Computed values

Formula  Symmetry  System  Functional  Remark  Result  expt.
Ni9Rh3SnSb8Te7  P3m1  -  r2SCAN  -  magnetization M 0.00 Bohr magnetons per atom  -
Pt₂Nb₄N₃  P3̄m1  (0001)-oriented surface, slab: large  RPBE  -  ΔE_H (RPBE) 0.12 eV; energy of adsorption of OH (GGA-RPBE) 0.79 eV; RPBE adsorption energy of H relative to that of OH -0.67 eV  -
BaZn3O4  P3121  -  r2SCAN+rVV10  -  atomic volume 13.7 A^3/atom  -
La₅Ta₂O₁₂  C2/m  -  r2SCAN  -  bulk modulus B0 142 GPa  -
PbS  Pnma  neutral S vacancy, S-rich  r2SCAN+rVV10  -  defect formation enthalpy ΔHf 2.37 eV  -
GaAl₂P₃  Cmc2₁  (310)-oriented surface  r2SCAN  -  surface formation energy 0.87 J m⁻²  -
NaCdZn₂GaSe₄S  P2₁2₁2₁  -  r2SCAN  -  E_f -0.88 eV per atom  -
W3Ni4Pt2  P21/m  -  r2SCAN  -  ρ_calc 16.43 g/cc; formation energy with respect to competing phases 31 meV atom⁻¹; cohesive energy 6.13 eV per atom; DOS at EF 0.44 per eV per atom  -
BaYAuTe₃  Cmcm  -  r2SCAN+rVV10  -  modulus of rigidity 19 GPa; Young's modulus 50 GPa  -
ordered In₀.₇₅Ga₀.₂₅N  P6₃mc  -  HSE06  -  calculated smallest direct gap 1.10 eV; calculated fundamental gap including spin–orbit effects 1.09 eV  -
sillenite Bi₁₂BO₂₀  -  -  r2SCAN  -  ρ_calc 9.31 g/cc; formation energy with respect to competing phases 42 meV atom⁻¹; cohesive energy 4.08 eV per atom; DOS at EF 0.30 per eV per atom  -
Nd₄Cu₃Sb₈  P4̄2m  (100)-oriented surface  r2SCAN  -  work function 4.23 eV  -
Cd₂(CO₃)F₂  Pbcn  -  HSE06  -  calculated smallest direct gap 4.14 eV  -
HfGa2Al  I4/mmm  -  r2SCAN  -  modulus of rigidity 86 GPa; Young's modulus 205 GPa  -
BiAsTe₃  C2/m  -  r2SCAN+U+rVV10  -  magnetization M 0.00 Bohr magnetons per atom  -
Y3Au3Sb4  I-43d  -  r2SCAN  -  E_f -0.93 eV per atom  -
cesium aluminum tungstate (CsAlW₂O₈)  P3̄m1  -  r2SCAN  -  magnetization M 0.00 Bohr magnetons per atom  -
ordered CuIn₀.₄Al₀.₆O₂  C2/m  -  an optimally tuned hybrid (PBE-based)  -  short-range HFX fraction αSR (tuned) 26.6 %; spread of the Wannier function used for tuning 0.99 Å²  -
CoAl2VO6  R3  (10-14) surface  r2SCAN  may be polar  surface formation energy 1.26 J m⁻²  -
CsTaW₈Se₆S₁₂  P6₃/mmc  -  r2SCAN+rVV10  -  ρ_calc 6.08 g/cc; formation energy with respect to competing phases 27 meV atom⁻¹; cohesive energy 5.51 eV per atom  -
Pt₅Ga₃  Pmma  -  r2SCAN  -  modulus of rigidity 56 GPa; Young's modulus 153 GPa  -
KZn₃InSe₅  P2₁2₁2₁  -  r2SCAN  -  atomic volume 25.2 A^3/atom  -
Gd₂LuMg₂Si₃O₁₁N  I4̄  -  r2SCAN  -  calculated energy gap 2.80 eV  -
Pr₄Ru₃Rh₁₂Hg₉B₈  Cmmm  -  r2SCAN  -  E_f -0.48 eV per atom  -
K₆Sc₇Zr₁₄O₁₄N₁₄  R3  -  r2SCAN  -  modulus of rigidity 87 GPa; Young's modulus 219 GPa  -
TiGe2O6  P321  -  HSE06  -  calculated smallest direct gap 4.17 eV; calculated fundamental gap including spin–orbit effects 4.13 eV; ρ_calc 5.66 g/cc; formation energy with respect to competing phases 134 meV atom⁻¹  -
ordered BaHf₀.₅Ti₀.₅O₃  Fm3̄m  -  HSE06  -  calculated energy gap 4.03 eV  BaHf0.5Ti0.5O3 (alloy, amorphous): optical gap 4.6 eV (film, direct allowed transition fit, spectroscopic ellipsometry)
CsV₉Sn₇Sb₄  P6/mmm  -  r2SCAN+rVV10  -  magnetization M 0.05 Bohr magnetons per atom  -
Li₂Mg₂₂N₇F₂₅  Pmm2  -  r2SCAN+rVV10  -  E_f -2.89 eV per atom  -
LiTaAl₂  P4/mmm  -  r2SCAN  -  cohesive energy 4.33 eV per atom; DOS at EF 0.234 per eV per atom  -
Cs₂Cd₃S₄  Ibam  (001)-oriented surface  r2SCAN+rVV10  -  surface formation energy 0.36 J m⁻²  -
Ta4VSb11O32  P1  -  r2SCAN  -  ρ_calc 6.84 g/cc; formation energy with respect to competing phases 7 meV atom⁻¹; cohesive energy 5.23 eV per atom  -